First-principles data

hafnium(IV) oxide (space group Pca2<sub>1</sub>), Mg-on-Hf substitution neighboring an O-site vacancy, charge -1, spin 1/2, on the O site with 3 Hf at a mean 2.10 Å, about C1 symmetry, nucleus: O with 3 Hf at 2.06 to 2.15 Å and 1 Mg at 2.47 Å, 4.18 Å from the atom with the most spin / HSE06 hybrid DFT (remark: the electron may be partly the host's own) / smallest-magnitude principal value of the ¹⁷O hyperfine tensor: -13.1 MHz / intermediate-magnitude principal value of the ¹⁷O hyperfine tensor: -13.2 MHz / principal component of A(¹⁷O) with the largest absolute value: -18.3 MHz / core contribution to the ¹⁷O Fermi contact term: 1.08 MHz